Simulation summary

HSE06 with spin-orbit coupling where it matters, over all directions gives LaTaO4 in P4/nbm a conduction-band effective mass of 1.40 m₀.